{"formula": "CoN (cobalt mononitride)", "sg": "P-6m2", "xc": "r²SCAN", "average volume per atom [Å^3/atom]": 7.9}
{"formula": "MnCo2Ga3", "sg": "P4/mmm", "xc": "r²SCAN", "net spin moment [μB per atom]": 0.44}